Simulation summary

Mn5Co (Cmmm, #65), face: (1 3 1)
functional: r2SCAN
E_surf of the energetically most favourable (131) termination: 1.75 J/m2